Simulation summary

When Gd4Cr4O11 in P1 is calculated with r2SCAN+U, the electron effective mass is 1.60 electron masses.